Rb2Pb(CO3)2 (R-3m) | r²SCAN shifted to the HSE06 gap + spin-orbit coupling | ordinary index n_o at 589 nm (E ⊥ c): 1.83 | index of refraction for c-polarized light (589 nm): 1.65
KLiSnCl6 (P-31c) | r²SCAN+rVV10 shifted to the HSE06 gap | ordinary index n_o at 589 nm (E ⊥ c): 1.73 | index of refraction for c-polarized light (589 nm): 1.72